{"compound": "V2B3", "space_group": "Cmcm, #63", "system": "(001)-plane biaxial strain: -2%", "method": "DFT (PBEsol)", "remark": "without LO-TO splitting", "top zone-centre optical mode [cm-1]": 995}
{"compound": "MgCuInSn", "space_group": "P3m1, #156", "method": "PET-MAD-S 1.6 (machine-learned potential)", "remark": "without LO-TO splitting", "top zone-centre optical mode [cm-1]": 229}
{"compound": "CaMg2Al2N4", "space_group": "Cm", "method": "PET-MAD-S 1.6 (machine-learned potential)", "remark": "without LO-TO splitting", "top zone-centre optical mode [cm-1]": 807}
{"compound": "TlInSeCl6", "space_group": "I-4, #82", "system": "-2.4% [001] uniaxial strain, lateral dimensions fixed", "method": "DFT (r2SCAN)", "remark": "without LO-TO splitting", "top zone-centre optical mode [cm-1]": 294}
{"compound": "YCu3P2", "space_group": "P-3m1", "method": "hybrid DFT (HSE06)", "remark": "without LO-TO splitting", "top zone-centre optical mode [cm-1]": 287}
{"compound": "SrBi2O6", "space_group": "P-31m, #162", "system": "external pressure of 3 GPa", "method": "DFT (r2SCAN)", "remark": "without LO-TO splitting", "top zone-centre optical mode [cm-1]": 595}
{"compound": "Zr2Co2Ag", "space_group": "Immm, #71", "system": "(001)-plane biaxial strain: +0.75%", "method": "PET-OMat-S (machine-learned potential)", "remark": "without LO-TO splitting", "top zone-centre optical mode [cm-1]": 259}
{"compound": "Cu2GeS3", "space_group": "Imm2, #44", "method": "DFT (r2SCAN)", "remark": "without LO-TO splitting", "top zone-centre optical mode [cm-1]": 397}
{"compound": "WMoPt4", "space_group": "P4/mmm, #123", "system": "uniaxially strained by +2.4% along [001]", "method": "SevenNet-l3i5 (machine-learned potential)", "remark": "without LO-TO splitting", "top zone-centre optical mode [cm-1]": 208}
{"compound": "SnPbGe2Si8", "space_group": "P1, #1", "system": "(010)-plane biaxial strain: +1.2%", "method": "PET-OMat-S (machine-learned potential)", "remark": "without LO-TO splitting", "top zone-centre optical mode [cm-1]": 474}
{"compound": "GeSi4C5", "space_group": "I-4m2, #119", "method": "DFT (r2SCAN)", "remark": "without LO-TO splitting", "top zone-centre optical mode [cm-1]": 929}
{"compound": "Fe2Ni3Au", "space_group": "P4/mmm, #123", "method": "SevenNet-l3i5 (machine-learned potential)", "remark": "without LO-TO splitting", "top zone-centre optical mode [cm-1]": 311}
{"compound": "Ca2MoCuN2", "space_group": "Pmmm", "method": "DFT (PBEsol)", "remark": "doubtful: it relaxed to a cell whose proportions differ from the given one's by over 8%; without LO-TO splitting", "top zone-centre optical mode [cm-1]": 785}
{"compound": "Zr4C5", "space_group": "I4/m, #87", "method": "MACE-MPA-0 (machine-learned potential)", "remark": "without LO-TO splitting", "top zone-centre optical mode [cm-1]": 557}
{"compound": "Pd3Cu", "space_group": "I4/mmm, #139", "method": "DFT (r2SCAN)", "remark": "without LO-TO splitting", "top zone-centre optical mode [cm-1]": 225}
{"compound": "RbY2TlS4", "space_group": "P-6m2, #187", "method": "DFT (r2SCAN)", "remark": "without LO-TO splitting", "top zone-centre optical mode [cm-1]": 312}
{"compound": "Zn2NH", "space_group": "R-3m, #166", "method": "DFT (LDA)", "remark": "without LO-TO splitting", "top zone-centre optical mode [cm-1]": 731}
{"compound": "TeS2", "space_group": "R-3m, #166", "system": "(0001)-plane biaxial strain: -3%", "method": "rVV10", "remark": "without LO-TO splitting", "top zone-centre optical mode [cm-1]": 297}
{"compound": "NbIrCo", "space_group": "P63/mmc, #194", "system": "uniaxially strained by +3.6% along [11-20]", "method": "PET-OMat-S (machine-learned potential)", "remark": "without LO-TO splitting", "top zone-centre optical mode [cm-1]": 230}
{"compound": "BaAgP", "space_group": "P-6m2, #187", "method": "DFT (r2SCAN)", "remark": "without LO-TO splitting", "top zone-centre optical mode [cm-1]": 216}
{"compound": "InGa2B2As5", "space_group": "R3m", "system": "at 1.5 GPa", "method": "SevenNet-0 (machine-learned potential)", "remark": "without LO-TO splitting", "top zone-centre optical mode [cm-1]": 547}
{"compound": "Cu3Au-type Pt3In", "system": "+3.6% [001] uniaxial strain, lateral dimensions fixed", "method": "hybrid DFT (HSE06)", "remark": "without LO-TO splitting", "top zone-centre optical mode [cm-1]": 170}
{"compound": "MgLa2InN", "space_group": "P4/mmm", "method": "SevenNet-l3i5 (machine-learned potential)", "remark": "without LO-TO splitting", "top zone-centre optical mode [cm-1]": 364}
{"compound": "CoAgSn4", "space_group": "P4/mmm, #123", "system": "cell parameters taken from CoCuSn4", "method": "DFT (r2SCAN)", "remark": "without LO-TO splitting", "top zone-centre optical mode [cm-1]": 201}